Simulation summary

Calculations on Cu6FeZn5 (Cmmm, No. 65) with r2SCAN meta-GGA yield an iron electric field gradient (Vzz) of 2.45 ×10²¹ V/m² and a quadrupole asymmetry parameter for iron of 0.30.

Calculations on Cr4MoSc (F-43m, No. 216) with r2SCAN meta-GGA yield a scandium electric field gradient (Vzz) of 0.00 ×10²¹ V/m², a molybdenum electric field gradient (Vzz) of 0.00 ×10²¹ V/m², a chromium electric field gradient (Vzz) of -2.27 ×10²¹ V/m², a quadrupole asymmetry parameter for chromium of 0.00, a size of the Cr NMR quadrupolar coupling CQ of 8.22 MHz and a highest Cr NQR frequency of 4.11 MHz.

With r2SCAN+rVV10, we obtain for BiBr6Cs2Tl (P21/c, No. 14) a cesium electric field gradient (Vzz) of -2.35 ×10²¹ V/m², a quadrupole asymmetry parameter for cesium of 0.79, a size of the Cs NMR quadrupolar coupling CQ of 0.195 MHz, a highest Cs NQR frequency of 0.039 MHz, a thallium electric field gradient (Vzz) of 3.50 ×10²¹ V/m² and a quadrupole asymmetry parameter for thallium of 0.51.

Calculations on Sr4PdAg (C2/c) with r2SCAN meta-GGA yield a palladium electric field gradient (Vzz) of 4.20 ×10²¹ V/m², a quadrupole asymmetry parameter for palladium of 0.81, a size of the Pd NMR quadrupolar coupling CQ of 67.0 MHz, a highest Pd NQR frequency of 18.3 MHz, a silver electric field gradient (Vzz) of 3.79 ×10²¹ V/m² and a quadrupole asymmetry parameter for silver of 0.23.

With r2SCAN meta-GGA, we obtain for CuRh8Y3 (R3m, No. 160) a copper electric field gradient (Vzz) of -0.32 ×10²¹ V/m², a quadrupole asymmetry parameter for copper of 0.00, a size of the Cu NMR quadrupolar coupling CQ of 1.71 MHz and a highest Cu NQR frequency of 0.854 MHz.

Calculations on lithium niobate-type GeO3Zn with r2SCAN meta-GGA yield a zinc electric field gradient (Vzz) of 6.91 ×10²¹ V/m², a quadrupole asymmetry parameter for zinc of 0.00, a size of the Zn NMR quadrupolar coupling CQ of 20.4 MHz, a highest Zn NQR frequency of 6.11 MHz, a germanium electric field gradient (Vzz) of 0.56 ×10²¹ V/m² and a quadrupole asymmetry parameter for germanium of 0.00.

With r2SCAN meta-GGA, we obtain for CuMg2Pt (P4/mmm, No. 123) a magnesium electric field gradient (Vzz) of -1.10 ×10²¹ V/m², a quadrupole asymmetry parameter for magnesium of 0.77, a size of the Mg NMR quadrupolar coupling CQ of 5.28 MHz, a highest Mg NQR frequency of 1.45 MHz, a copper electric field gradient (Vzz) of 1.00 ×10²¹ V/m² and a quadrupole asymmetry parameter for copper of 0.00.

Calculations on InN2Ti4Zn (P-6m2, No. 187) with r2SCAN meta-GGA yield a zinc electric field gradient (Vzz) of -9.60 ×10²¹ V/m², a quadrupole asymmetry parameter for zinc of 0.00, a size of the Zn NMR quadrupolar coupling CQ of 28.3 MHz, a highest Zn NQR frequency of 8.49 MHz, an indium electric field gradient (Vzz) of -21.8 ×10²¹ V/m² and a quadrupole asymmetry parameter for indium of 0.00.